When Cs2RbCa2F7 (I4/mmm, no. 139) is calculated with r²SCAN shifted to the HSE06 gap, the refractive index extrapolated to infinite wavelength is 1.48, the optical dielectric constant is 2.18, the index of refraction n for 589 nm light is 1.49, the long-wavelength birefringence is 0.002, the birefringence at 589 nm is 0.002 and the Abbe number (νd) is 88.